DFT results

r2SCANh predicts that Cu16Ge7Hg7PRbS32 (space group #111) has a volume of 20.0 Å³ per atom.
r2SCAN+rVV10 predicts that Ca4(SH)(OH)7 (space group P3m1) has a volume of 11.8 Å³ per atom.